Computed values

[PBEsol] CaAl2Te4 [P4/nbm, tetragonal], biaxially strained by -1% in the (001) plane (remark: doubtful): static dielectric constant = 13.8
[r2SCAN+D3(BJ)-ATM] Sr2GeO4 [I4/mmm]: static dielectric constant = 15.1
[r2SCAN] LiTa2NbO8 [Cm, monoclinic]: static dielectric constant = 22.8
[PBEsol] Zr2CN4 [P-3m1, trigonal]: static dielectric constant = 18.6
[PBEsol] FrCs5H2F4 [C2/m, monoclinic]: static dielectric constant = 10.1
[r2SCAN] Ga4AlP4As [Imm2, orthorhombic], biaxially strained by -0.8% in the (010) plane: static dielectric constant = 11.2
[PBEsol] Rb3CdH5 [I4/mcm, tetragonal], biaxially strained by +1.6% in the (001) plane: static dielectric constant = 9.7
[r2SCAN] KNa2PO3S [Cm], -1.5% biaxial strain in the (001) plane, other dimensions held: static dielectric constant = 6.0
[PBEsol] La2STeH2 [P-3m1, trigonal]: static dielectric constant = 15.2
[r2SCAN] Cs2LiInCl6 [P-3m1, trigonal]: static dielectric constant = 7.6
[r2SCAN+D4] NaH2N [Pmmn, orthorhombic]: static dielectric constant = 17.0
[PBEsol] KCuC2 [P4/mmm, tetragonal]: static dielectric constant = 6.6
[PBEsol] Cd2HgZnS4 [Cm, monoclinic] (remark: doubtful): static dielectric constant = 12.2
[PBEsol] Cd6SeTe5 [P-4m2, tetragonal] (remark: doubtful): static dielectric constant = 12.1
[PBEsol] MgCd2Be2Te5 [I-4m2, tetragonal], +2.25% [001]/[110] shear strain: static dielectric constant = 10.1
[r2SCAN+D3(BJ)] BiSbTe5 [Cm, monoclinic] (remark: doubtful): static dielectric constant = 45.2
[PBEsol] Rb2Mg2AsSb [P4mm, tetragonal] (remark: doubtful): static dielectric constant = 12.4
[r2SCAN] MgCdZnS3 [Cm]: static dielectric constant = 7.9
[r2SCAN] Mg6SSe2Te3 [Pm, monoclinic]: static dielectric constant = 7.2
[r2SCAN] orthorhombic BaSi2, +0.5% axial strain in the [001] direction (remark: doubtful): static dielectric constant = 17.4
[PBEsol] TiSiO4 [I41/a, tetragonal]: static dielectric constant = 22.6; vs observed: Ti0.5Si0.5O2 (alloy): static permittivity 23 (sol-gel film calcined at 600 C, 0.5 kHz to 13 MHz, approximate)
[r2SCAN+D4] Be3N2 [P63/mmc, hexagonal]: static dielectric constant = 17.2
[PBEsol] Ag2CaPbBr6 [R3]: static dielectric constant = 12.1
[r2SCAN] LuHfSbO6 [P312, trigonal]: static dielectric constant = 15.2
[r2SCAN] BaCaAg2Te2F2 [P4mm], at 3 GPa: static dielectric constant = 13.5
[r2SCAN] Cs2TlCl5 [I4mm]: static dielectric constant = 6.7
[PBEsol] Cs2SeI4 [I4/mmm, tetragonal], biaxially strained by +1.2% in the (001) plane: static dielectric constant = 7.2
[PBEsol] SrCuH3 [Cmc21, orthorhombic] (remark: doubtful): static dielectric constant = 12.7
[r2SCAN] Lu2Al2GaN5 [R-3m], -1.2% uniaxial strain along [1-100]: static dielectric constant = 38.2
[r2SCAN] Cs2La2ZnCdS6 [Amm2, orthorhombic]: static dielectric constant = 11.1
[r2SCAN] CsAuTe [Cmcm, orthorhombic]: static dielectric constant = 7.6
[PBEsol] NaK2Rb2F5 [C2/m, monoclinic]: static dielectric constant = 9.4